First-principles data

tetragonal (P42/nmc) Hf0.5Zr0.5O2 with Mg on 3.12% of the cation sites and compensating vacancies on 1.56% of the O sites, stress-free, one quasi-random Zr16Hf15MgO63 cell | r2SCAN meta-GGA (remark: the same calculation in r2SCAN+rVV10 missed its lab check; the cell is held, and may deform if free; functionals disagree widely) | orientationally averaged static dielectric constant, clamped cell 76.8 | minimum principal static dielectric constant (clamped, constant strain) 19.0 | second-largest principal static permittivity at constant strain 99.9 | greatest principal value of the static relative permittivity tensor at zero strain change 111.5
Hf0.5Zr0.5O2 (monoclinic, P21/c), polar-phase (001) in-plane lattice, ε∥ = +2%, this phase in its lowest-energy epitaxial orientation, single quasirandom Hf16Zr16O64 supercell | r2SCAN meta-GGA (remark: not checked against measurements) | orientationally averaged static dielectric constant, clamped cell 18.8 | static permittivity normal to the film at fixed strain, with its long axis in the film's plane and its twofold axis in the film's plane 21.4 | mean optical dielectric constant 4.69 | minimum principal static dielectric constant (clamped, constant strain) 15.8 | second-largest principal static permittivity at constant strain 19.1 | greatest principal value of the static relative permittivity tensor at zero strain change 21.4
anatase TiO2 with 2 V for Ti and 2 N for O in 8 formula units, lowest arrangement found, stress-free, space group P21, the ideal anatase cell's axes a ≤ b, single domain at 0 K and fixed strain | DFT (PBEsol) (remark: the same calculation in r2SCAN+rVV10 missed its lab check; the cell is polar, so this may be a frozen ferroelectric's response) | average static dielectric constant 43.6 | static k-value in the a direction 49.6 | static κ along the b axis 49.6 | static permittivity parallel to the c axis 31.5
Hf0.5Zr0.5O2 in the polar orthorhombic Pca2_1 structure with Al replacing 3.12% and Y replacing 3.12% of the cations, charge-balanced by vacancies on 1.56% of the O sites, fully relaxed, single Hf15Zr15AlYO63 SQS | DFT (PBEsol) | orientationally averaged static dielectric constant, clamped cell 24.4 | εaa(0) at fixed strain, a being the long axis 20.6 | ε22(0), electronic plus ionic, at fixed strain 26.4 | εcc(0) at fixed strain, c being the polar axis 26.2
rocksalt MgO with 1 Mg replaced by Be in a supercell of 16 formula units, (001) film at -1% biaxial strain, space group Cm, pseudocubic axes a ≤ b, single domain at 0 K and fixed strain | DFT-LDA (remark: the same calculation in r2SCAN+rVV10 missed its lab check; r2SCAN+rVV10 misses the rise in permittivity seen in real (Be,Mg)O films) | average static dielectric constant 10.0 | out-of-plane ε(0) 10.8 | static k-value in the a direction 9.59 | static κ along the b axis 9.59 | static permittivity parallel to the c axis 10.8
tetragonal (P42/nmc) ZrO2 with Sn on 3.12% of the cation sites and uncompensated vacancies on 1.56% of the O sites, stress-free, one quasi-random Zr31SnO63 cell | DFT (PBEsol) (remark: the same calculation in r2SCAN+rVV10 missed its lab check) | orientationally averaged static dielectric constant, clamped cell 50.4 | minimum principal static dielectric constant (clamped, constant strain) 20.6 | second-largest principal static permittivity at constant strain 64.8 | greatest principal value of the static relative permittivity tensor at zero strain change 65.7
Y-substituted CaTiO3 perovskite (2 Y replacing Ca, 1 Ca vacancy, 8-f.u. cell), lowest-energy config. found, stress = 0, SG Pm, pseudocubic a ≤ b ≤ c, single domain, 0 K, const. strain | r2SCAN+rVV10 with PBEsol's Born charges and ε∞ (remark: this method missed its lab check; the perovskite cell's tilts and polarity may come from its cation order; the cell is polar, so this may be a frozen ferroelectric's response; r2SCAN+rVV10 overestimates undoped CaTiO3's permittivity) | average static dielectric constant 103 | static k-value in the a direction 90.2 | static κ along the b axis 158 | static permittivity parallel to the c axis 59.6
Zr-doped polar orthorhombic HfO2 (Pca2₁) with Zr on 25% of cation sites, fully relaxed, single Hf24Zr8O64 SQS | DFT (PBEsol) | orientationally averaged static dielectric constant, clamped cell 23.2 | εaa(0) at fixed strain, a being the long axis 20.6 | ε22(0), electronic plus ionic, at fixed strain 25.7 | εcc(0) at fixed strain, c being the polar axis 23.4
rutile-structured TiO2 with Ti-site co-substitution of 1 In and 1 Ta per 8-f.u. supercell, most stable configuration found, fully relaxed cell, monoclinic Cm, parent rutile axes with a ≤ b, monodomain, constant strain, T = 0 K | DFT-LDA (remark: the same calculation in r2SCAN+rVV10 missed its lab check; a very soft mode makes the permittivity uncertain along one axis; functionals give different space groups; the cell is polar, so this may be a frozen ferroelectric's response; undoped rutile TiO2 comes out much too soft) | average static dielectric constant 234 | static k-value in the a direction 296 | static κ along the b axis 296 | static permittivity parallel to the c axis 111
P21/c monoclinic phase of ZrO2 with Ga dopants at 6.25% of cation sites and charge-neutralizing O vacancies at 1.56% of sites, polar-phase (111) in-plane lattice, ε∥ = +1%, this phase in its lowest-energy epitaxial orientation, single quasirandom Zr30Ga2O63 supercell | DFT-LDA (remark: not checked against measurements) | orientationally averaged static dielectric constant, clamped cell 21.2 | out-of-plane static permittivity at fixed strain, long axis about 55° and twofold axis about 55° from the film normal, with the normal inside the obtuse monoclinic angle 22.0 | mean optical dielectric constant 5.44 | minimum principal static dielectric constant (clamped, constant strain) 19.8 | second-largest principal static permittivity at constant strain 21.0 | greatest principal value of the static relative permittivity tensor at zero strain change 22.7
coherent rutile TiO2/SnO2 multilayer with periodic (100) stacking, 3/1 periodicity in cation planes, lattice fixed at its zero-stress parameters, space group P2/m, directions as in ideal rutile, single domain at T = 0 K | DFT-LDA (remark: the same calculation in r2SCAN+rVV10 missed its lab check; functionals disagree on whether it's polar; undoped rutile TiO2 comes out much too soft) | average static dielectric constant 700 | static εr normal to the layers 40.8 | static k-value in the a direction 40.8 | static κ along the b axis 64.0 | static permittivity parallel to the c axis 1980
coherent rutile TiO2/GeO2 multilayer with periodic (110) stacking, 3 and 1 cation planes in turn, stress-free, space group Pmmm, the ideal rutile cell's axes a ≤ b, single domain at 0 K and fixed strain | r2SCAN+rVV10 with PBEsol's Born charges and ε∞ (remark: this method missed its lab check; undoped rutile TiO2 comes out much too soft) | average static dielectric constant 121 | static εr normal to the layers 49.4 | static k-value in the a direction 74.0 | static κ along the b axis 74.0 | static permittivity parallel to the c axis 215